Task: estimate the r2SCAN+rVV10 result for RbK2Sc9Te12 (space group P-31m).
Answer: volume 29.1 A^3/atom

Task: estimate the r2SCAN meta-GGA result for LiFeIr2 (space group I4/mmm) (non-spin-polarized).
Answer: ρ_calc 15.13 g/cm³, cohesive energy of the solid 4.89 eV atom⁻¹ and DOS at E_F 1.453 per eV per atom

Q: What does r2SCAN meta-GGA give for Ga5V4O16(PO4)·H2O (space group P1)?
A: The shear modulus is 13 GPa and the modulus of elasticity is 29 GPa.

Q: What does r2SCAN+rVV10 give for BaTm2Te4 (space group Pnma)?
A: The formation energy from the elements is -1.81 eV atom⁻¹.

Task: estimate the r2SCAN+rVV10 result for the (0001) surface of NiPd2Te3Se3 (space group P31m) (no spin).
Answer: surface energy 0.37 J/m^2

Q: What does r2SCAN meta-GGA give for LuMgCu4 (space group F-43m)?
A: The compression modulus is 109 GPa.

Q: What does r2SCAN meta-GGA give for La2LuGa4AlO12 (space group Ibca)?
A: The compression modulus is 168 GPa.

Task: estimate the r2SCAN+rVV10 result for ordered Ta7Te3.5Se9.5 (space group R3).
Answer: ρ_calc 9.04 g/cm³, signed distance to the hull of all other phases (positive above) 13 meV/atom, cohesive energy of the solid 5.42 eV atom⁻¹ and DOS at E_F 0.27 per eV per atom

Task: estimate the r2SCAN meta-GGA result for neutral V_Pd in PdIn2 (space group Im-3m).
Answer: change in total supercell magnetisation on introducing a vacancy 0.00 μ_B

Q: What does r2SCAN meta-GGA give for Be2GaSi2N5 (space group P21)?
A: The shear modulus is 163 GPa and the modulus of elasticity is 393 GPa.

Q: What does r2SCAN meta-GGA give for FeNi2Te (space group Cmcm)?
A: The formation energy from the elements is 0.05 eV atom⁻¹.

Task: estimate the r2SCAN meta-GGA result for H_i in Re3OsAl4Si4 (space group P4mm).
Answer: binding energy of an extra hydrogen atom to the host lattice -1.42 eV, relaxation volume of one H interstitial 4.7 Å³ and total magnetic moment of the cell with one extra H atom relative to the pristine cell 0.00 μ_B

Task: estimate the r2SCAN meta-GGA result for the (010) surface plane of LiYMo6Se8 (space group P1) (remark: may be polar).
Answer: surface energy 0.45 J/m^2

Q: What does r2SCAN meta-GGA give for MnCo2Ni2Al5 (space group R-3m)?
A: The net spin moment is 0.00 μB/atom.

Task: estimate the r2SCAN meta-GGA result for the (103) surface plane of TaNb2MoIr2Pt6 (space group Pmm2).
Answer: surface energy 2.37 J/m^2

Task: estimate the r2SCAN+rVV10 result for CsK2In2AlSe6 (space group I4cm).
Answer: net spin moment 0.00 μB/atom

Task: estimate the RPBE result for the (10-10) surface plane of Na3RhAu2Sn3 (space group P-62m) (slab: large) (remark: relaxed again to a volume 9% larger than its try's).
Answer: DFT-RPBE adsorption energy E_ads of H 0.03 eV, RPBE adsorption energy of CH3 0.90 eV and energy of adsorption of H minus that of CH3 using the Hammer–Hansen–Nørskov revised PBE (RPBE) functional -0.87 eV

Task: estimate the r2SCAN+rVV10 result for HgBeTe2 (space group P-42c).
Answer: ρ_calc 6.92 g/cm³, signed distance to the hull of all other phases (positive above) 34 meV/atom and cohesive energy of the solid 2.69 eV atom⁻¹

Q: What does r2SCAN meta-GGA give for Ni2GaAl (space group P-6m2)?
A: The compression modulus is 147 GPa.

Q: What does r2SCAN, without spin-orbit coupling, over all directions give for ZnBe2S3 (space group Cc)?
A: The electron effective mass is 0.50 mₑ.

Task: estimate the r2SCAN meta-GGA result for the (001) surface plane of Mn3FeCo4Sb2 (space group I4/mmm).
Answer: work function Φ 4.15 eV

Task: estimate the the study of adsorption in BEEF-vdW (on RPBE's structures) result for the (110) surface plane of IrCu2Zn (space group Cmcm).
Answer: σ_BEEF-vdW(ΔE_ads(O)) 0.17 eV, standard deviation σ_BEEF of the binding energy of adsorbed CO 0.25 eV and standard deviation of E_ads(O) − E_ads(CO) over the BEEF-vdW ensemble 0.33 eV

Q: What does r2SCAN+U+rVV10 give for CuGeSiO5 (space group Pnnm)?
A: The volume is 11.4 A^3/atom.

Q: What does r2SCAN meta-GGA give for the (001) surface plane of Ni16Ge14BAs (space group Pm) (non-spin-polarized)?
A: The surface energy is 1.34 J/m^2.

Q: What does RPBE give for the (101) surface plane of YNiAl (space group Pnma)?
A: The ΔE_ads of undissociated N2 at the RPBE level is -0.73 eV.

Task: estimate the r2SCAN meta-GGA result for Sc4ZrN4 (space group C2/m).
Answer: compression modulus 178 GPa

Task: estimate the r2SCAN+U result for neutral v_V in HfVO3 (space group R-3).
Answer: change in total supercell magnetisation on introducing a vacancy 1 μ_B

Experimentally, CuTe (Pmmn) has a density of 7.09 g/cm³ (orthorhombic, 298 K).
Q: What does vdW-DF3-opt2 give for orthorhombic CuTe?
A: The ρ_calc is 7.06 g/cm³, the signed distance to the hull of all other phases (positive above) is -3 meV/atom and the DOS at E_F is 0.38 per eV per atom.

Task: estimate the a learned potential, on slabs that it relaxed and DFT didn't result for Sc2Fe2I (space group P63/mmc) (face: (0 0 1)).
Answer: ⟨γ⟩_Wulff (MLIP-relaxed slabs, not DFT-relaxed) 0.81 J/m^2, Wulff area fraction of the main facet family from slabs relaxed with a machine-learning potential but not with DFT 58 %, Wulff shape flatness (MLIP-relaxed slabs, no DFT relaxation) 2.92, elongation of the Wulff polyhedron based on surface slabs relaxed by a machine-learned force field instead of DFT 1, sphericity of the equilibrium crystal shape from slabs relaxed with a machine-learning potential rather than DFT 0.77 and Wulff area fraction of {001} from slabs relaxed with a machine-learned potential and not with DFT 58 %

Task: estimate the r2SCAN meta-GGA result for CaY12Zr2MoO24 (space group P-1) (remark: the magnetic order is undecided).
Answer: maximum atomic magnetic moment μ_max 2.17 μ_B, saturation magnetic polarisation J_s 0.08 T and energy change from FM to the most stable non-FM ordering -1 meV per magnetic atom

Q: What does r2SCAN meta-GGA give for YBiMgSiO6 (space group Pc)?
A: The ρ_calc is 6.93 g/cm³, the signed distance to the hull of all other phases (positive above) is 113 meV/atom and the cohesive energy of the solid is 5.74 eV atom⁻¹.

Q: What does HSE06 hybrid DFT give for MgAlVO4 (space group Imma)?
A: The calculated min. direct gap is 2.90 eV.